Ga₄PN₃ in P4̄3m
functional: PBEsol
energy of mixing from GaP and GaN in the F-43m structure: 203.8 meV/atom